trigonal GeGa₃SbSe₇ in P3m1, #156 / rVV10 / formation energy from the elements: -0.3 eV per atom
trigonal InGaSbAs₃ in P3m1, #156 / PBE / formation energy from the elements: 0.0 eV per atom
SiSn in P63mc / LDA / formation energy from the elements: 0.2 eV per atom
CoP in Pnma / r²SCAN / formation energy from the elements: -0.5 eV per atom [expt.: formation enthalpy -146 kJ/mol (298 K)]
rhombohedral In₆GaAs₇ in R3m, #160 / PBE (remark: doubtful: it includes the strain energy of another functional's geometry) / formation energy from the elements: -0.2 eV per atom
trigonal Ca₃Co₂Pt₂P₄ in P-3m1, #164 / PBE / formation energy from the elements: -0.9 eV per atom
orthorhombic LaCrNi₂Tl₆ in Pmmn, #59 / PBE / formation energy from the elements: 0.1 eV per atom
orthorhombic BaPbZr₂O₆ in Amm2, #38 / AM05 (remark: doubtful: it includes the strain energy of another functional's geometry) / formation energy from the elements: -3.0 eV per atom
hexagonal palladium disulfide (PdS₂) in P6₃/mmc, #194 / PBE (remark: doubtful: it includes the strain energy of another functional's geometry) / formation energy from the elements: 0.1 eV per atom [expt.: PdS2 (Pbca): formation enthalpy -81.2 kJ/mol, or -0.281 eV/atom (298 K)]
Pb3Ta3C4Ge2 in P3m1 / r²SCAN (remark: doubtful: it includes the strain energy of another functional's geometry) / formation energy from the elements: 0.6 eV per atom
orthorhombic Mn₂Os₅B₄ in Pbam, #55 / PBE / formation energy from the elements: -0.1 eV per atom
tetragonal Nb₄Ag in I4/mmm, #139 / SevenNet-l3i5 (machine-learned potential) (remark: doubtful: it relaxed to a cell whose proportions differ from the given one's by over 8%) / formation energy from the elements: 0.1 eV per atom